First-principles data

At the r²SCAN level, Ga-doped polar orthorhombic ZrO2 (Pca2₁) with Ga on 6.25% of cation sites and charge-compensating vacancies on 1.56% of O sites (clamped to the polar phase's (001) plane at +1% biaxial strain, in its own lowest orientation, one quasi-random Zr30Ga2O63 cell) (remark: not checked against measurements) shows a calculated energy gap (counting any defect levels) of 4.03 eV.
According to rev-vdW-DF2, the B in-diffusion saddle point for the Al termination of Al3Ti(110) (1.4 B atoms/nm², between its most stable site up to 2.15 Å deep and that 2.15 to 5 Å deep) has a height of the boron atom over the uppermost atoms of the pristine surface of -3.14 Å, a d_min(B–Al) of 1.97 Å, a d_min(B–Ti) of 2.15 Å and an AIM atomic charge q_B of -2.47 e.
According to PBEsol on HSE06 geometries, the (Zr(La)–V(O)) defect complex in hexagonal lanthanum oxide [No. 164] (charge 0, spin 1/2, on the O site with 4 La at a mean 2.39 Å, about Cs symmetry, nucleus: La with 6 O at 2.37 to 2.78 Å, 3.51 Å from the atom with the most spin, mean of 2 alike) (remark: hardly checked against measurements for such a metal; this charge is never the stable one; the orbital term is left out, and may be large; the isotropic part lacks core polarization) has an A_iso(¹³⁹La) of 9.13 MHz and a b(¹³⁹La) (A∥ = a_iso + 2b) of -4.26 MHz.
According to rev-vdW-DF2, the reaction cyclo[C(C)CHCHCHCH]* → CHCHC(C)CHCH* on Si-terminated HfSi(210) (axes b < c < a) (remark: not checked against measurements) has an energy change of the surface reaction, each species adsorbed on its own of 0.50 eV.
At the r²SCAN on HSE06 geometries level, the (S(O)–H(i)) defect complex in monoclinic hafnium oxide (charge 0, spin 1/2, on the O site with 3 Hf at a mean 2.08 Å, about C1 symmetry, nucleus: Hf with 6 O at 2.05 to 2.26 Å, 1 H at 2.36 Å and 1 S at 2.57 Å, 2.36 Å from the atom with the most spin) (remark: this charge is never the stable one) shows a Voronoi atomic spin population ρ of 0.000 electrons.
At the ωB97M-V//PBE0-D3(BJ) level, gaseous NiCp(NO) (remark: spin-contaminated) shows an energy of the triplet relative to the broken-symmetry singlet of 90.8 kJ/mol.
At the r²SCAN+rVV10 level, wurtzite GaN with Sr on 16.7% of the cation sites and Sn on 16.7% of the cation sites (stress-free, one quasi-random Ga32Sr8Sn8N48 cell, single domain) (remark: this method missed its lab check; the gap is narrow, which makes responses unsure; linear only in small strains) shows a d31 of -2.7 pm/V and a d15 of -5.8 pm/V.
At the CCSD(T)//ωB97X-D3(BJ) level, the gas-phase dissociative ionization e⁻ + Se(OiPr)2 → Se(OiPr) + OiPr⁺ (rearranged) + 2 e⁻ (remark: not checked against measurements) shows a minimum energy thermochemically required for the reaction at 0 K of 8.27 eV.